First-principles data

Q: What does HSE06 on r²SCAN geometries give for a Zn atom (neighbours O at 1.99, 2.00, 2.09, 2.11 and 2.11 Å; nearest metal Zn at 3.01 Å; 6.3 Å from the defect) at an O vacancy (charge +1; the missing O was bonded to 3 In and 1 Ga; nearest metals Ga at 2.2 Å, In at 2.3 Å, In at 2.4 Å, In at 2.8 Å and In at 3.0 Å) in low-density amorphous structure of InGaZnO4 at 5.53 grams per cubic centimetre (remark: a learned potential made the glass; this form is never the stable one in HSE06)?
A: The Ns↑ − Ns↓ in the atom's PAW sphere is 0.002 electrons, the spin-up minus spin-down p occupancy of the atom's PAW sphere is 0.003 electrons and the d-orbital spin population in the atom's PAW sphere is 0.005 electrons.